Computed values

formula  symmetry  system  theory  remark  result
hydroxylated α-Al2O3(1-102), with 4.1 terminal OH and 4.1 bridging OH per nm²  -  band of the O-H stretch of hydrogen-bonded OH bonded to three Al (the 3rd highest in wavenumber of 3 such; one mode per cell) at the reacting site after the step O-H* + SiMe3(NMe2) → O-SiMe3* + HNMe2, 1.2 nm² cell  r2SCAN+rVV10  such values missed their lab check in r2SCAN+rVV10; the product may have lower forms; rough for a hydrogen-bonded group  anharmonic wavenumber (Morse estimate) 2464 cm-1
3C-gallium phosphide  -  Au on the Ga site, ground-state configuration in each charge state  hybrid DFT (HSE06)  not checked against measurements  isotropic principal value of the elastic dipole (positive if it expands the crystal) (charge -2, Fermi level at the valence band top) 1.9 eV
reaction Ir(EtCp)(chd)* → Ir(chd)* + (EtCp)* on Ir(111) precovered with 5.0 O per nm²  -  1.61 nm² cell, chd: 1,3-cyclohexadiene  harmonic transition-state theory on RPBE//rev-vdW-DF2  an adsorbed state may be short-lived; DFT didn't follow the whole path; may be too fast, as any rise to the separated fragments isn't counted; the reactant is unbound in this method, so this means little  log10 of the forward rate constant in s⁻¹ (200 °C) -6.9; log10 of the forward rate constant in s⁻¹ (300 °C) -3.7; log10 of the forward rate constant in s⁻¹ (400 °C) -1.4
the reaction Mo(PhEt)2* → Mo(cyclo[C(CHCH3)CHCHCHCHCH])(PhEt)* + H* on Mo(110) precovered with 9.1 CO per nm²  -  1.75 nm² cell, PhEt: ethylbenzene  rev-vdW-DF2  this method missed its lab check on clean surfaces' barriers; it binds differently on the clean surface  energy of the transition state less that on the clean surface, both relative to the gas 0.42 eV
substitutionally Sn-doped MgZnO2 (Pmc21, 12.5% of Mg sites, 2.6×10²¹ cm⁻³)  -  ordered alloy, periodic dopants in charge state q = 0, undoped lattice parameters from r2SCAN, w/o SOC  HSE06 on r2SCAN geometries  not checked against measurements; the host is distorted throughout the cell  calculated mean energy of the second-lowest impurity band in the gap (above the valence band edge) 1.92 eV; calculated bottom of the second-lowest impurity band in the gap (above the valence band edge) 1.46 eV; calculated top of the second-lowest impurity band in the gap (above the valence band edge) 2.03 eV; filling of the second-lowest impurity band in the gap 100 %; share on Sn of the second-lowest impurity band in the gap 35 %; share on Sn's neighbors of the second-lowest impurity band in the gap 50 %
reaction Ni(dmap)2(g) + 2 SiH4(g) → Ni(s) + 2 SiH3OCH(CH2N(CH3)2)(CH3)(g) + H2(g)  -  dmap: 1-dimethylamino-2-propoxide  ωB97M-V with measured sublimation enthalpies  this method missed its lab check  reaction enthalpy at 298 K -2.42 eV
baddeleyite (zirconia)  -  Ca on the Zr site adjacent to Cl on the O site, charge 0, spin 1/2, on the O site with 3 Zr at a mean 2.09 Å, about C1 symmetry, nucleus: Zr with 7 O at 2.06 to 2.24 Å, 2.22 Å from the atom with the most spin  PBEsol on HSE06 geometries  this charge is never the stable one; the isotropic part is numerically unsure by about 3 MHz; the isotropic part lacks core polarization  isotropic ⁹¹Zr hyperfine coupling a 7.53 MHz
gaseous sulfur hexafluoride (SF6)  -  S atom (bonded to 6 F), one molecule in free space  all-electron r2SCAN ΔSCF on r2SCAN+rVV10 geometries  -  core-level S 2p3/2 binding-energy shift (relative to S bonded to 2 H in gaseous H2S) 9.29 eV
wurtzite AlN(0001) film sandwiched between Ni-terminated NiSi2(001) electrodes under short-circuit conditions  -  8 cation planes thick, fluorite-type NiSi2 strained to fit the film, abrupt single-domain model, polarized from bottom to top, with one N vacancy in the outermost layer at the bottom interface, one per 75 Å², neutral cell, planes counted from the interface that the polarization points away from  r2SCAN+rVV10  not checked against measurements; an electrode reconstructed  out-of-plane polar cation-anion offset in cation plane 1 0.52 Å; out-of-plane polar cation-anion offset in cation plane 2 0.58 Å; out-of-plane polar cation-anion offset in cation plane 3 0.58 Å; out-of-plane polar cation-anion offset in cation plane 4 0.58 Å; out-of-plane polar cation-anion offset in cation plane 5 0.58 Å; out-of-plane polar cation-anion offset in cation plane 6 0.58 Å
amorphous HfO2 with 6.7 OH per nm²  -  surface O atom (bonded to 3 Hf, and to Hf of the adsorbate; 2.6 Å below the adsorbate-free surface's top heavy atom) beside the adsorbed product of the step O-H* + O-Hf(NEtMe)3* → (O)2Hf(NEtMe)2* + HNEtMe (earlier: Hf(NEtMe)4 binds at O-H and loses NEtMe as HNEtMe), coverage 0.84 per nm²  r2SCAN+rVV10  one small patch, and a learned potential made the glass; the product may have lower forms  shortest bond length O-Hf 2.01 Å; longest bond length O-Hf 2.24 Å; bond length O-Hf (to the adsorbate) 2.21 Å
melt-quenched amorphous InGaZnO4 (quench rate 3 K/ps)  -  O atom (bonded to 2 Ga and 1 Zn at 1.86 to 1.93 Å), no defects, quench #6  HSE06 on r2SCAN geometries  such values missed their lab check; a learned potential made the glass  quadrupole coupling C_Q of ¹⁷O 5.40 MHz
Nd-doped monoclinic HfO2 (P21/c) with Nd on 6.25% of cation sites and charge-compensating vacancies on 1.56% of O sites  -  epitaxially strained to the (001) plane of the polar phase at 0% biaxial strain, in its own lowest-energy orientation, single Hf30Nd2O63 SQS  DFT (PBEsol)  not checked against measurements  energy relative to the polar Pca21 film -31.9 meV per formula unit
adsorbed Rh cluster of 2 atoms on alpha-cristobalite SiO2 (101) having 4.9 NH2 sites per nm²  -  unreacted on the surface  DFT (PBEsol)  the same calculation in r2SCAN+rVV10 missed its lab check; may include a change of the surface itself; an atom lies within the surface; the surface is metastable, as it has a lower form  energy of the heaped or upright form less the flat-lying form 1.55 eV
gaseous Ta(NH2)2  -  name: diamidotantalum  binary-encounter-Bethe (BEB) theory on G0W0 levels//ωB97X-D3(BJ)  not checked against measurements  total electron-impact ionization cross section at 8 eV 0.911 Å²; total electron-impact ionization cross section at 10 eV 2.11 Å²; total electron-impact ionization cross section at 12 eV 3.43 Å²; total electron-impact ionization cross section at 15 eV 5.25 Å²; total electron-impact ionization cross section at 20 eV 7.84 Å²; total electron-impact ionization cross section at 30 eV 10.8 Å²
oxidative addition reaction Pt(CH3)2(CO) + SiH2Cl2 → Pt(SiH2Cl)(CH3)2Cl(CO) in the gas phase  -  -  PW6B95-D3(BJ)//ωB97X-D3(BJ)  the same calculation in ωB97M-V missed its lab check on transition metals' reaction enthalpies  reaction enthalpy at 298 K -34.0 kJ/mol
gas-phase protolysis Ti(NH2)2CpCl + NH3 → Ti(NH2)3Cp + HCl  -  -  ωB97M-V//ωB97X-D3(BJ)  this method missed its lab check on transition metals' reaction enthalpies  reaction enthalpy at 298 K 97.3 kJ/mol; Gibbs energy of reaction at 100 °C and 1 bar 97.8 kJ/mol; Gibbs energy of reaction at 200 °C and 1 bar 97.3 kJ/mol; Gibbs energy of reaction at 300 °C and 1 bar 96.5 kJ/mol; Gibbs energy of reaction at 400 °C and 1 bar 95.5 kJ/mol
gas-phase ligand-exchange reaction GeH4 + BCl3 → GeH3Cl + BHCl2  -  -  ωB97X-D3(BJ)  -  Ge-H distance (reacting bond in the first reactant) 1.53 Å; Ge-H Mayer bond order (reacting bond in the first reactant) 0.96; Hirshfeld charge on the Ge in the first reactant 0.24 e; B-Cl distance (reacting bond in the second reactant) 1.74 Å; B-Cl Mayer bond order (reacting bond in the second reactant) 1.33; Hirshfeld charge on the B in the second reactant 0.16 e
(110) surface of GaAs capped with one OH on each top-layer Ga and one H on each top-layer As  -  etch step *Ga + *OH + HCl(g) + H2O(g) → *Ga-Cl + H2O(g) + H2O(g) (HCl turning OH into H2O, with H2O as the proton's relay), 1.35 nm² surface cell  RPBE//r2SCAN+rVV10  not checked against measurements; a higher saddle may lie on the way; a lower path may exist; the saddle covers only a later part of the step; the saddle may be that of another motion; the surface is metastable, as it has a lower form  activation barrier (from the start of the path) 0.29 eV; transition-state energy (relative to the separated reactants) -0.29 eV
a-GaZnO (Ga:Zn = 2:1)  -  O atom (bonded to 2 Ga and 1 Zn at 1.82 to 2.04 Å), no defects, quench #7  HSE06 on r2SCAN geometries  such values missed their lab check; a learned potential made the glass  quadrupole coupling C_Q of ¹⁷O 6.89 MHz
titanium monosilicide  Pnma  Ar diffusing interstitially  PBEsol on rescaled r2SCAN geometries  not checked against measurements; the small cell strains the interstitial, raising its energy; the small cell strains the saddle, raising its energy; one hop wasn't confirmed by a DFT saddle, so a barrier may be higher  migration barrier for diffusion along [010] (without zero-point energy) 1.29 eV; migration barrier for diffusion along [010] (with zero-point energy from r2SCAN) 1.28 eV
bare Ge(100) in the p(2×2) buckled-dimer reconstruction  -  Cl atom (in Cl5Si2; bonded to Si; Cl-Si 2.08 Å) of reacted Si2Cl6 (split into Cl5Si2 (on Ge) and Cl (on Ge)), coverage 0.78 × 10¹⁴ cm⁻²  r2SCAN ΔSCF on r2SCAN+rVV10 geometries  its lab check passed, but had no case like this; other products may be lower  core-level Cl 2p3/2 binding energy (from the vacuum level of the adsorbate-free surface, calibrated to one measured line) 204.91 eV
antipolar HfO2 (orthorhombic, Pbca, No. 61) with cation-site occupancies of 6.25% Al and 6.25% Gd and a compensating O-site vacancy fraction of 3.12%  -  stress-free, Hf28Al2Gd2O62 SQS supercell, one configuration  r2SCAN+rVV10  not checked against measurements; the polar phase is strongly distorted  energy relative to the polar Pca21 phase -13.0 meV per formula unit
amorphous ZnSnO3  -  reaction Sn-O + H2 → Sn-H + H-O of one molecule with one Sn-O bond, at one 1.96 Å bond picked for a low product, with the attacked Sn bonded to 5 O, and the leaving O to 1 Sn and 2 Zn at angles of 110° and 112° to the bond, in the product  r2SCAN+rVV10  a learned potential made the glass; other bonds change too; reducing the cations instead may be far more favourable; the attacked bond doesn't fully break  distance from the attacked Sn to the leaving O 2.08 Å; distance from the attacked Sn to the molecule's attacking H 1.80 Å; distance from the molecule's attacking H to the transferred H 3.25 Å; distance from the leaving O to the transferred H 0.99 Å
cubic Y2O3  Ia-3  Ge on Y's site next to Ge on Y's site, in its lowest form at each charge  DD-r2SCAN  not checked against measurements  relaxation volume (charge 0) -6.2 Å³; slope of the formation energy with tensile biaxial strain in the (001) plane (charge 0, minimum over orientations) 28 meV/%; slope of the formation energy with tensile biaxial strain in the (001) plane (charge 0, maximum over orientations) 81 meV/%; slope of the formation energy with tensile strain under uniaxial stress along [110] (charge 0, minimum over orientations) -4 meV/%; slope of the formation energy with tensile strain under uniaxial stress along [110] (charge 0, maximum over orientations) 63 meV/%